Computed values

Within r2SCAN, the (10-10) surface of Fe6Ge2B [P-62m] (ending in Fe over Ge) is found to have a mean tensile surface stress (τ_11 + τ_22)/2 of 2.4 N/m.